Compound	Space group	System	Functional	Remark	Result
extra Sc atom in methyl-doped organosilicate glass (SiCOH) at one CH3 to three Si	-	Fermi level at the middle of the band gap	PBEsol on r2SCAN geometries	not checked against measurements; the glass is a bond-switching model; a higher charge may be more stable	most stable charge state 1 e
amorphous In-Zn oxide (In:Zn = 1:2)	-	Zn atom (bonded to 4 O; 3.31 Å from the defect) at interstitial H (charge -1; as H on metal; nearest metals Zn at 1.6 Å, In at 1.8 Å, Zn at 2.3 Å, Zn at 3.3 Å and In at 3.4 Å)	r2SCAN	such values missed their lab check; a learned potential made the glass; usually not the lowest form at this charge	quadrupole coupling C_Q of ⁶⁷Zn 17.4 MHz; field-gradient asymmetry η 0.54
GaN (P63mc) with In on 6.25% of the Ga sites (2.7×10²¹ cm⁻³)	-	periodic array of neutral dopants, at the undoped r2SCAN lattice, no spin-orbit coupling	HSE06 on r2SCAN geometries	not checked against measurements	number of free carriers per dopant in the host's bands 0.00; calculated band gap of the undoped host 3.199 eV; calculated gap between the doped cell's filled and empty bands (at the sampled k-points) 3.058 eV
layered hexagonal (held flat) Al0.67Sc0.33N with Si on 2.08% of the cation sites and C on 2.08% of the anion sites	-	stress-free, one quasi-random Al31Sc16SiCN47 cell	r2SCAN+rVV10	not checked against measurements	lattice constant a 3.422 Å; lattice constant c 4.301 Å
orthorhombic TiSi₂	Fddd, orthorhombic	substitutional Cr impurity at the Si site, element-rich limits at μ_i = μ_i(pure element) or where a vacancy formation energy reaches zero, other compounds neglected	r2SCAN	not checked against measurements	solution energy (Ti-rich, Cr from bulk Cr) 1.02 eV; solution energy (Si-rich, Cr from bulk Cr) 1.81 eV
freestanding (100)-oriented nonpolar Pbcn ZrO₂ thin film with a thickness of 6 cation layers	-	Miller indices based on a 5.0 × 5.6 × 5.2 Å unit cell, relaxed in-plane lattice constants, areas taken before relaxation, unpassivated	PBEsol on r2SCAN+rVV10 geometries	not checked against measurements; the Pbcn crystal isn't quite a minimum; the film left that phase as it relaxed, and what it became depends on the search	excess energy per surface area (mean of both faces, relative to the crystal) 0.990 J/m²; energy relative to the bulk monoclinic (P21/c) phase 459.1 meV per cation; magnitude of the difference between its faces' vacuum levels 0.00 eV
SiO₂/Si₃N₄ stack	-	Si atom (bonded to 3 O at 1.63 to 1.65 Å and 1 N at 1.71 Å; 0.0 Å from the defect's centre; 1.0 Å into the amorphous Si3N4 from the interface) at a regular Si atom (as a self-trapping site) (charge -2; 1.0 Å into the amorphous Si3N4 from the interface) in a stack	HSE06	one small model of the interface; a lower structure may be missing	intrinsic-atomic-orbital (IAO) charge of Si (ground state) 1.70 e
amorphous Ga2O3	-	O atom (of a hydroxyl; neighbours Ga at 1.88 Å (which has 4 O), Ga at 1.92 Å (4 O); H at 0.976 Å; 0.98 Å from the defect) at an O vacancy holding two H (charge +2; as one H on metal and a hydroxyl; the missing O was bonded to 3 Ga; nearest metals Ga at 1.8 Å, Ga at 1.9 Å, Ga at 2.3 Å, Ga at 3.0 Å and Ga at 3.7 Å)	LAK on r2SCAN geometries	such values missed their lab check; a learned potential made the glass; the sign means little, as η is near 1	quadrupole coupling C_Q of ¹⁷O 7.69 MHz; field-gradient asymmetry η 0.92